Simulation summary

[r2SCAN+U+rVV10] MnAgCl5 [Cc, no. 9]: EFG V_zz (Ag) = -6.17 ×10²¹ V/m², silver electric field gradient (EFG) asymmetry parameter = 0.70, EFG V_zz (Mn) = -1.37 ×10²¹ V/m², manganese electric field gradient (EFG) asymmetry parameter = 0.89, size of the Mn NMR quadrupolar coupling C_Q = 11.0 MHz, Mn NQR frequency ν_NQR (highest line) = 2.95 MHz
[r2SCAN] Be2MgN2 [P-3m1, no. 164]: EFG V_zz (Mg) = -0.62 ×10²¹ V/m², magnesium electric field gradient (EFG) asymmetry parameter = 0.00, size of the Mg NMR quadrupolar coupling C_Q = 3.00 MHz, Mg NQR frequency ν_NQR (highest line) = 0.901 MHz, EFG V_zz (Be) = 0.135 ×10²¹ V/m², beryllium electric field gradient (EFG) asymmetry parameter = 0.00
[r2SCAN+rVV10] InPbCsSe3 [Cmcm, no. 63]: EFG V_zz (Cs) = 3.18 ×10²¹ V/m², cesium electric field gradient (EFG) asymmetry parameter = 0.19, size of the Cs NMR quadrupolar coupling C_Q = 0.264 MHz, Cs NQR frequency ν_NQR (highest line) = 0.056 MHz, EFG V_zz (Pb) = 13.1 ×10²¹ V/m², lead electric field gradient (EFG) asymmetry parameter = 0.14
[r2SCAN+rVV10] C4H11NO6P2 [P-1]: EFG V_zz (N) = 3.33 ×10²¹ V/m², nitrogen electric field gradient (EFG) asymmetry parameter = 0.77, size of the N NMR quadrupolar coupling C_Q = 1.65 MHz, N NQR frequency ν_NQR (highest line) = 1.55 MHz
[r2SCAN+U] NpCs3O2Cl4 [C2/c, no. 15]: EFG V_zz (O) = 2.12 ×10²¹ V/m², oxygen electric field gradient (EFG) asymmetry parameter = 0.07, size of the O NMR quadrupolar coupling C_Q = 1.31 MHz, O NQR frequency ν_NQR (highest line) = 0.394 MHz
[r2SCAN] RhSrF6 [R-3, no. 148]: EFG V_zz (Sr) = -0.34 ×10²¹ V/m², strontium electric field gradient (EFG) asymmetry parameter = 0.00, size of the Sr NMR quadrupolar coupling C_Q = 2.50 MHz, Sr NQR frequency ν_NQR (highest line) = 0.416 MHz, EFG V_zz (Rh) = 24.6 ×10²¹ V/m², rhodium electric field gradient (EFG) asymmetry parameter = 0.00
[r2SCAN] AlZr4Si [P4/mcc, no. 124]: EFG V_zz (Zr) = 7.69 ×10²¹ V/m², zirconium electric field gradient (EFG) asymmetry parameter = 0.19, size of the Zr NMR quadrupolar coupling C_Q = 32.7 MHz, Zr NQR frequency ν_NQR (highest line) = 9.75 MHz, EFG V_zz (Al) = 1.20 ×10²¹ V/m², aluminum electric field gradient (EFG) asymmetry parameter = 0.00
[r2SCAN] In3RhLa8 [P6_3mc, no. 186]: EFG V_zz (Rh) = -0.43 ×10²¹ V/m², rhodium electric field gradient (EFG) asymmetry parameter = 0.00, EFG V_zz (In) = -3.08 ×10²¹ V/m², indium electric field gradient (EFG) asymmetry parameter = 0.37, size of the In NMR quadrupolar coupling C_Q = 57.6 MHz, In NQR frequency ν_NQR (highest line) = 9.49 MHz
[r2SCAN] MoCeN3 [Pnma, no. 62]: EFG V_zz (Mo) = -3.57 ×10²¹ V/m², molybdenum electric field gradient (EFG) asymmetry parameter = 0.42, size of the Mo NMR quadrupolar coupling C_Q = 1.90 MHz, Mo NQR frequency ν_NQR (highest line) = 0.552 MHz
[r2SCAN] SrAg2Zn2 [I4/mmm]: EFG V_zz (Zn) = -0.88 ×10²¹ V/m², zinc electric field gradient (EFG) asymmetry parameter = 0.00, size of the Zn NMR quadrupolar coupling C_Q = 2.60 MHz, Zn NQR frequency ν_NQR (highest line) = 0.780 MHz
[r2SCAN+rVV10] Bi2Au3K3 [R-3m, no. 166]: EFG V_zz (Bi) = 21.6 ×10²¹ V/m², bismuth electric field gradient (EFG) asymmetry parameter = 0.00, size of the Bi NMR quadrupolar coupling C_Q = 220 MHz, Bi NQR frequency ν_NQR (highest line) = 36.7 MHz
[r2SCAN+U] UBa2F8 [I4/mmm, no. 139]: EFG V_zz (Ba) = 5.18 ×10²¹ V/m², barium electric field gradient (EFG) asymmetry parameter = 0.02, size of the Ba NMR quadrupolar coupling C_Q = 29.6 MHz, Ba NQR frequency ν_NQR (highest line) = 14.8 MHz, EFG V_zz (F) = 3.38 ×10²¹ V/m², fluorine electric field gradient (EFG) asymmetry parameter = 0.40